Computed values

Calculations on Nb3 Pt1 S8 (P-3m1) with rev-vdW-DF2 yield a formation energy of -1.0 eV per atom.

Calculations on Cu1 Si1 Ta1 (P6_3/mmc) with optB86b-vdW (remark: doubtful: it includes the strain energy of another functional's geometry) yield a formation energy of -0.2 eV per atom.